r²SCAN+rVV10//rev-vdW-DF2 gives scission of surface-bound RhH(PF3)2 into surface-bound RhH(PF3) and PF3 on Rh(111) (remark: the same calculation in rev-vdW-DF2 missed its lab check; a bond is so stretched that an adsorbate may be little more than its pieces; a ligand is bound by another atom than usual; the slab's lower magnetic state isn't used) a transition-state energy relative to the adsorbed reactant of 0.15 eV.